DFT results

With r2SCAN molecular dynamics, we obtain for the recoil ejection of F from the surface of bare p(2×2) buckled-dimer (100) surface of silicon modified by adding 0.8 HF per square nanometer (PKA: outermost F with 1 F–Si bond to the surface, E_PKA = 6.822 eV, direction: outward normal, cell: 1.18 nm², temperature: 0 K, one trajectory) a gain in potential energy (at 6.76 fs) of 1.54 eV, a gain in potential energy (at 14.83 fs) of 3.18 eV, a gain in potential energy (at 23.83 fs) of 4.26 eV, a gain in potential energy (at 35.83 fs) of 5.07 eV and a gain in potential energy (at 49.33 fs) of 5.49 eV.
With r2SCAN molecular dynamics, we obtain for one impact of a neutral 14 eV Ar atom on graphite(0001) slab (polar angle of incidence 60°, impact parameters of 1.80 Å and 0.95 Å with respect to two first-layer C atoms, surface temperature 0 K, depth counted downward from the top host atom) (remark: one trajectory, not a mean) a gain in potential energy (at 167.5 fs) of 1.55 eV.